First-principles data

## coincidence interface of tetragonal MoSi2(110) with Ta-terminated WC-type TaN(0001), 4:9 surface unit cells, twist angle 0.1°, in-plane strain in TaN of 2.8% and 2.5%
GGA-PBEsol results
remark: not checked against measurements; an idealized interface
work of cleaving inside the MoSi2, leaving its interfacial layer attached: 4.15 J/m2